{"compound": "Cu", "space_group": "Fm-3m", "system": "Rh-F pair (Rh on Cu's site and F on Cu's site), 108-site supercell, 2.93 Å apart, on lattice sites 2.53 Å apart, sharing no host neighbours", "method": "r²SCAN", "shortest F-Cu distance [Å]": 2.17, "displacement of F off the lattice site [Å]": 0.44}